First-principles data

MgZn2S2Se [#156] (-3% biaxial strain in the (0001) plane) was studied in GGA-PBE, where its volume per atom equals 21.4 Å³ per atom.